DFT results

* HgZn2S3 in Cc, monoclinic: r2SCAN+rVV10 modulus of elasticity in shear 26 GPa, Young modulus 71 GPa
* NbNi2B2 in C2/m, monoclinic: r²SCAN modulus of elasticity in shear 128 GPa, Young modulus 330 GPa
* Rb3Ag3Bi2 in R-3m, rhombohedral: r2SCAN+rVV10 modulus of elasticity in shear 10 GPa, Young modulus 25 GPa
* 2H-CuGaO2 in P6_3/mmc, hexagonal: r²SCAN modulus of elasticity in shear 67 GPa, Young modulus 177 GPa
* Ga2SiTe in P-4m2, tetragonal: r2SCAN+rVV10 modulus of elasticity in shear 36 GPa, Young modulus 90 GPa
* Ba24Ge7O36(CO4) in I-4m2, tetragonal: r²SCAN modulus of elasticity in shear 37 GPa, Young modulus 97 GPa
* V6GeSi in Pm-3, cubic, no spin: r²SCAN modulus of elasticity in shear 56.1 GPa, Young modulus 154 GPa
* Ca2Pd3Al in R-3m, rhombohedral: GGA-PBEsol modulus of elasticity in shear 41 GPa, Young modulus 107 GPa
* Hf2MoC3 in P-3m1, trigonal: r²SCAN modulus of elasticity in shear 207 GPa, Young modulus 499 GPa
* Fe47ZnGe16 in I4/mmm: r²SCAN modulus of elasticity in shear 74 GPa, Young modulus 192 GPa
* bcc Mo: LDA modulus of elasticity in shear 129 GPa, Young modulus 337 GPa; vs experiment: shear modulus = 116 GPa (bcc), Young's modulus = 329 GPa (fibre)
* AgMo7Se16 in Cm: r2SCAN+rVV10 modulus of elasticity in shear 26 GPa, Young modulus 66 GPa